DFT results

TASK on r2SCAN geometries predicts that InAlP2 (P-4m2) with Ge on 12.5% of the Al sites (1.4×10²¹ cm⁻³) (ordered alloy, periodic array of neutral dopants, at the undoped r2SCAN lattice, no spin-orbit coupling) (remark: not checked against measurements) has a theoretical mean energy of the majority-spin Ge s level in the gap above the valence band edge of 1.87 eV, a theoretical E − E$_{V}$ at the bottom of the majority-spin Ge s gap level of 1.67 eV, a theoretical upper band edge of the in-gap Ge s level (majority spin) above the VB edge of 1.97 eV, an occupancy of the majority-spin in-gap Ge s level of 99 % and a share on Ge of the majority-spin Ge s level in the gap of 29 %.
r2SCAN-D4/SMD//B3LYP-D4 gives the aqueous cleavage of the Zn-O bond of Zn(OH)(H2O)2-OIn(OH)2(H2O) (a cluster model of an oxide of In, Ga, Zn or Sn, such as IGZO or ITO) by HF2⁻ (3 further explicit waters, etchant at 1 mol/L, a path on which the metal first binds the new group) (remark: this method missed its lab check; the metal has fewer neighbors than in many solids, so may react far more easily than its film; the metal may hold too few waters; ωB97M-V's barriers on metals are below measured ones; forms with a further bridge, which can be much lower, were left out) a Gibbs free energy barrier at 25 °C (largest rise from the reactants or any preceding minimum, including off-path minima) of 28.6 kJ/mol and a log10 k (Eyring, per bond, k in s⁻¹, 25 °C, 1 M etchant) of 7.8.
r2SCAN gives an O atom (bonded to 4 In; 3.10 Å from the defect) at an O vacancy holding one H (charge -1; as H on metal; the missing O was bonded to 3 In and 1 Ga; nearest metals Ga at 1.6 Å, In at 1.8 Å, In at 2.3 Å, In at 2.7 Å and In at 3.4 Å) in a-InGaZnO (In:Ga:Zn = 3:1:1) (remark: such values missed their lab check; a learned potential made the glass; metals trap two of the electrons, and in HSE06 such forms are almost never as stable as charge +1) an oxygen-17 quadrupolar coupling C_Q of 2.05 MHz and an EFG tensor asymmetry of 0.09.
r2SCAN molecular dynamics gives the recoil ejection of Cl from the surface of bare NiAl(110) + 4.3 Cl/nm² (kick along the outward normal to the Cl atom, which has 1 Cl-Ni and 1 Cl-Al bonds to the surface and is outermost, 0.92 nm² cell at 0 K, one trajectory after a recoil of 4.006 eV) an instantaneous restoring force experienced by Cl at time 13.01 fs of 1.74 eV/Å, an instantaneous restoring force experienced by Cl at time 24.18 fs of 1.62 eV/Å, an instantaneous restoring force experienced by Cl at time 39.81 fs of 1.27 eV/Å, an instantaneous restoring force experienced by Cl at time 55.18 fs of 0.89 eV/Å, an instantaneous restoring force experienced by Cl at time 76.79 fs of 0.52 eV/Å and an instantaneous restoring force experienced by Cl at time 100.16 fs of 0.27 eV/Å.
r2SCAN predicts that an In atom (bonded to 6 O at 2.10 to 2.30 Å) (the higher in coupling of 2 such) in a-InZnO (In:Zn = 2:1) (defect-free, quenched sample 3) (remark: such values missed their lab check, which had only other elements; a learned potential made the glass) has a nuclear quadrupole interaction constant C_Q(¹¹⁵In) of 164 MHz and an EFG tensor asymmetry of 0.66.
harmonic transition-state theory on optB88-vdW//rev-vdW-DF2 predicts that the reaction CH3OH* → CH3O* + H* on Mo(321) precovered with 1.2 PhEt per nm² (1.67 nm² cell, PhEt: ethylbenzene) (remark: the same calculation in rev-vdW-DF2 missed its lab check on clean surfaces' barriers; any barrier to entering the layer is left out) has a log10 of the reactive sticking coefficient at 300 °C, neglecting site blocking by the layer of 0.0.
B2GP-PLYP-D3(BJ)//ωB97X-D3(BJ) predicts that the gas-phase dissociation MoCl5(OSiMe3) → MoCl5 + OSiMe3 (remark: not checked against measurements) has a dissociation energy at 0 K of 3.03 eV.
DD-PBE0 on HSE06 geometries gives Ga on Si's site next to Ga on Si's site in α-quartz SiO2 (space group P3221) (charge -1, spin 1/2, about C1 symmetry, nucleus: O with 1 Si at 1.59 Å and 1 Ga at 1.78 Å, 2.84 Å from the atom with the most spin) a Fermi contact hyperfine coupling a$_{iso}$ of ¹⁷O of -5.18 MHz, a ¹⁷O anisotropic hfi parameter (A∥ − a)/2 of -2.54 MHz, a ¹⁷O NQCC of -4.90 MHz and a net unpaired spin inside the atomic Voronoi polyhedron of 0.012 electrons.